Computed values

When a bilayer of ZrSSe (Se-Zr-S from the bottom) on GaSe sliding from AbbA BcA to AbbA CaB stacking (sites lettered from the bottom, anions in capitals, strained to a common lattice) is calculated with rev-vdW-DF2 (remark: not checked against measurements; sensitive to the choice of valence shells), the interlayer binding energy (in AbbA BcA stacking) is 17.85 meV/Å², the interlayer sliding barrier from the AbbA BcA stacking is 21.58 meV per unit cell, the sliding barrier per area (out of AbbA BcA stacking) is 1.774 meV/Å², the sliding barrier out of AbbA CaB stacking is 7.68 meV per unit cell and the peak interlayer shear stress (out of AbbA BcA stacking) is 361 MPa.